- YPd6Ga4 (space group P-6m2), cadmium atom occupying a gallium lattice site (Cd_Ga) (9-fold site), 1 in every 12 substituted: r²SCAN substitution energy 1.43 eV
- Ba2SrSeO6 (110) surface (space group Fm-3m), 8.8 Å thick: PBEsol electron affinity 3.11 eV
- RbZn4P3 (space group R-3m), tellurium atom occupying a phosphorus lattice site (Te_P) (4-fold site), 1 in every 12 substituted: vdW-DF-cx (remark: doubtful: it includes the strain energy of another functional's geometry) substitution energy 0.12 eV
- RhAu2Zn3 (space group P4/mmm), neutral zinc vacancy (V_Zn) (14-fold site), 24-atom cell, μi = μi(pure element): PBEsol formation energy 0.87 eV
- Ba2SiTe4 (space group Ama2): LDA mean electron effective mass 0.38 m_e
- ordered In0.5Ga0.5S0.25Se0.75 (space group P1), neutral gallium vacancy (V_Ga) (site 3 of 4), 32-atom cell, μi = μi(pure element): HSE06+D3(BJ) (remark: doubtful: it includes the strain energy of another functional's geometry) formation energy 2.93 eV
- TiIn7As5Sb3 (space group Cm), middle pair: HSE06 (remark: doubtful: it includes the strain energy of another functional's geometry) interaction energy of the pair (negative for attraction) 0.146 eV
- half-Heusler TmPtSb: HSE06 calculated band gap 0.00 eV
- WGe2 (space group I4/mmm), Ta substituting for W, 1 in 9: HSE06 density of states within about 0.4 eV of the Fermi level 0.197 states/eV per atom
- Fe4Pt3Ni (110) surface (space group P4/mmm), 5.6 Å thick: EAM (force field) surface energy 2.46 J/m2
- CoTeMoO6, neutral cobalt vacancy (V_Co) in a sheet, 36-site supercell: r²SCAN (remark: not the ground state; doubtful) electron affinity 7.35 eV
- PdCu3Ga3 (0001) surface (space group P6_3/m), 6.3 Å thick: PET-OMAD-S (machine-learned potential) surface energy 1.01 J/m2
- IrPTe (space group Pmn21), (010) surface, 9.8 Å film: SevenNet-l3i5 (machine-learned potential) surface energy 0.98 J/m2
- Pb4SnS3Se2 (space group Cm), bismuth atom occupying a selenium lattice site (Bi_Se) (next to 6 Pb), 1 in every 6 substituted: r2SCAN+SOC (remark: doubtful: it includes the strain energy of another functional's geometry) substitution energy 2.13 eV
- Ba2RhPdGa (space group P4/nmm): HSE06 density of states within about 0.4 eV of the Fermi level 0.346 states/eV per atom
- AgSnCl3 (space group R-3): PBEsol formation energy -0.78 eV/atom
- LaInF6 (space group Fm-3m), sulfur atom occupying a fluorine lattice site (S_F), 1 in every 24 substituted: r²SCAN lattice constant a 8.638 Å, mean distance from the doped site to its 2 nearest neighbours 2.740 Å
- ordered AlP0.2Sb0.8 (11-20) surface (space group R3m), 4.3 Å thick: HSE06 mean distance to the nearest neighbour 2.516 Å, distance between the film's outermost nuclei 2.858 Å, shortest distance between two atoms 2.292 Å
- Ca2AgIn5 (space group I4/mmm), neutral hydrogen interstitial (H_i), 32-atom cell, μi = μi(pure element): r²SCAN (remark: doubtful: a reported test of magnetic order or of stability may not show what is said of it) formation energy 0.06 eV
- CsRhSe2 (space group R3m): PBEsol calculated widest gap near the Fermi level 0.830 eV, calculated gap between filled and empty levels 0.830 eV
- CrPO5, nitrogen atom occupying a phosphorus lattice site (N_P) in a sheet, 1 in every 4 substituted: r²SCAN lattice constant a 5.686 Å, height between the outermost atoms 5.763 Å, mean distance from the doped site to its 4 nearest neighbours 1.381 Å, change in area per atom -3.576 %
- Au2Sn (space group I4/mmm): HSE12s density of states within about 0.2 eV of the Fermi level 0.267 states/eV per atom, mean Fermi velocity 12.45 10⁵ m/s
- Ta4Rh, (110) film, about 10 Å thick ({310} on the underlying cubic axes), with Nb for the outermost Ta: PBEsol mean distance to the nearest neighbour 2.732 Å, height between the outermost atoms 8.709 Å, distance from a replaced site to the nearest atom of the rest of the film 2.697 Å
- CaScNi2Al4 (010) surface (space group Amm2), 8.0 Å thick: r²SCAN surface energy 1.61 J/m2